Compound & Space group & Functional & Formation energy [eV per atom] \\
\hline
TlRbSiSe$_3$ & P1, No. 1 & r²SCAN+rVV10 & -0.85 \\